Simulation summary

Formula & Space group & Case & Functional & Remark & E_b(solute–vacancy), with E_b > 0 for attraction [eV] \\
\hline
tetragonal Nb4N3 & #139 & vacancy-mediated migration of Ni, substituting for Nb, as a complex with a vacant Nb site & r²SCAN & not checked against measurements & 0.39 \\
orthorhombic RhSi & #62 & vacancy-mediated migration of Co, Si-site species + V_Si pair, cell setting with b < a < c & optB86b-vdW on r2SCAN geometries & not checked against measurements & 0.17 \\
hexagonal NbN & #187 & vacancy-mediated migration of Ir, substituting for N, as a complex with a vacant N site & PBEsol on r2SCAN geometries & not checked against measurements & 1.12 \\
cubic OsAl & #221 & vacancy-mediated migration of Si, starting from an Si_Os–V_Os pair, whose minimum-energy arrangement puts Si on the Al sublattice & r²SCAN & not checked against measurements; the host rearranges differently round the pair and the lone vacancy & 1.10 \\
cubic ZrC & #225 & vacancy-mediated migration of Bi, substituting for Zr, as a complex with a vacant Zr site & RPBE on r2SCAN geometries & not checked against measurements & 3.24 \\
cubic ScAl & #221 & vacancy-mediated migration of Ir, substituting for Sc, as a complex with a vacant Sc site & RPBE on r2SCAN geometries & not checked against measurements; may not be converged with the cell's size & 0.14 \\
trigonal Nb2N & #162 & vacancy-mediated migration of Be, substituting for Nb, as a complex with a vacant Nb site & PBEsol on r2SCAN geometries & not checked against measurements & 0.30 \\
Ni2Al3 & P-3m1 & Ag migration by the vacancy mechanism, on Ni's site, paired with a vacancy of Ni & r²SCAN & not checked against measurements & 0.12 \\
cubic HfN & #225 & vacancy-mediated migration of Sn, substituting for N, as a complex with a vacant N site & RPBE on r2SCAN geometries & not checked against measurements & 0.30 \\
cubic IrAl & #221 & vacancy-mediated migration of Cu, substituting for Al, as a complex with a vacant Al site & PBEsol on r2SCAN geometries & not checked against measurements; may not be converged with the cell's size & -0.24 \\
cubic RuSi & #221 & vacancy-mediated migration of Os, starting from an Os_Si–V_Si pair, whose minimum-energy arrangement puts Os on the Ru sublattice & optB86b-vdW on r2SCAN geometries & not checked against measurements; may not be converged with the cell's size; the host rearranges differently round the pair and the lone vacancy & 0.66 \\
hexagonal V2AlC & #194 & vacancy-mediated migration of Pt, substituting for Al, as a complex with a vacant Al site & r²SCAN & not checked against measurements & 0.00 \\
cubic RhAl & #221 & vacancy-mediated migration of vanadium, substituting for Rh, as a complex with a vacant Rh site & RPBE on r2SCAN geometries & not checked against measurements & 0.07 \\
trigonal Ta2C & #164 & vacancy-mediated migration of K, substituting for Ta, as a complex with a vacant Ta site & RPBE on r2SCAN geometries & not checked against measurements & 2.94 \\
hexagonal TaB2 & #191 & vacancy-mediated migration of Rh, substituting for Ta, as a complex with a vacant Ta site & r²SCAN & not checked against measurements; the ideal crystal is unstable in this method & -0.03 \\
W & Im-3m & La migration by the vacancy mechanism, on W's site, paired with a vacancy of W & optB86b-vdW on r2SCAN geometries & not checked against measurements; may not be converged with the cell's size & 1.39 \\
tetragonal Ru2Al3 & #139 & vacancy-mediated migration of Mn, substituting for Al, as a complex with a vacant Al site & RPBE on r2SCAN geometries & not checked against measurements & -0.02 \\
Ti & P63/mmc & Ru migration by the vacancy mechanism, on Ti's site, paired with a vacancy of Ti & r²SCAN & not checked against measurements & 0.28 \\
hexagonal Ti3SiC2 & #194 & vacancy-mediated migration of Ca, substituting for Si, as a complex with a vacant Si site & r²SCAN & not checked against measurements & -0.10 \\
Ni2Si & Pnma & Li migration by the vacancy mechanism, on Ni's site, paired with a vacancy of Ni, axes b < a < c & r²SCAN & not checked against measurements & 0.13 \\
tetragonal MoSi2 & #139 & vacancy-mediated migration of Be, substituting for Si, as a complex with a vacant Si site & optB86b-vdW on r2SCAN geometries & not checked against measurements; may not be converged with the cell's size & -0.46 \\
cubic TiN & #225 & vacancy-mediated migration of Y, substituting for Ti, as a complex with a vacant Ti site & PBEsol on r2SCAN geometries & not checked against measurements & 0.04 \\
hexagonal ZrB2 & #191 & vacancy-mediated migration of Cd, substituting for Zr, as a complex with a vacant Zr site & PBEsol on r2SCAN geometries & not checked against measurements; may not be converged with the cell's size & -0.03 \\
tetragonal NbAl3 & #139 & vacancy-mediated migration of Bi, substituting for Al, as a complex with a vacant Al site & RPBE on r2SCAN geometries & not checked against measurements & 0.83 \\
trigonal V2N & #162 & vacancy-mediated migration of Re, V-site substitutional–vacancy pair, vacancy also on the V site & PBEsol on r2SCAN geometries & not checked against measurements & 0.43 \\
hexagonal VN & #187 & vacancy-mediated migration of Si, substituting for N, as a complex with a vacant N site & optB86b-vdW on r2SCAN geometries & not checked against measurements; a structure wasn't relaxed in its final electronic state & 0.46 \\
cubic TiC & #225 & vacancy-mediated migration of Os, substituting for Ti, as a complex with a vacant Ti site & r²SCAN & not checked against measurements & 0.55 \\
orthorhombic IrSi & #62 & vacancy-mediated migration of Pt, Si-site species + V_Si pair, cell setting with b < a < c & r²SCAN & not checked against measurements & 0.52 \\
cubic RuAl & #221 & vacancy-mediated migration of Sb, starting from an Sb_Ru–V_Ru pair, whose minimum-energy arrangement puts Sb on the Al sublattice & RPBE on r2SCAN geometries & not checked against measurements; may not be converged with the cell's size; the host rearranges differently round the pair and the lone vacancy & 0.58 \\
trigonal W2C & #162 & vacancy-mediated migration of Zr, substituting for W, as a complex with a vacant W site & r²SCAN & not checked against measurements & 0.10 \\
cubic NbC & #225 & vacancy-mediated migration of Au, substituting for C, as a complex with a vacant C site & RPBE on r2SCAN geometries & not checked against measurements; the ideal crystal is unstable in this method & 0.02 \\
MoP & P-6m2 & Mg migration by the vacancy mechanism, on Mo's site, paired with a vacancy of Mo & optB86b-vdW on r2SCAN geometries & not checked against measurements; a structure wasn't relaxed in its final electronic state & 0.19 \\